First-principles data

r2SCAN+U predicts that KLuCu3Ni3(P2O7)4 (space group P2) has a bulk modulus B0 of 113 GPa.

r2SCAN predicts that Na3Cd2SbO6 (space group C2/c) has a bulk modulus B0 of 93 GPa.

r2SCAN predicts that TiAs2O7 (titanium pyroarsenate) (space group P21/c) has a bulk modulus B0 of 36 GPa.

r2SCAN gives scandium tungsten carbide (ScWC2) (space group Fd-3m) a bulk modulus B0 of 271 GPa.

r2SCAN gives Ba2CaB6O12 (space group R-3) a bulk modulus B0 of 56 GPa.

r2SCAN+rVV10 gives Ni3Sn2Ir4Te6 (space group P-3m1) a bulk modulus B0 of 113 GPa.

r2SCAN+U predicts that NiTi(BO3)2 (space group R-3) has a bulk modulus B0 of 181 GPa.

r2SCAN predicts that iron germanide (Fe2Ge) (space group P-3m1) has a bulk modulus B0 of 138 GPa.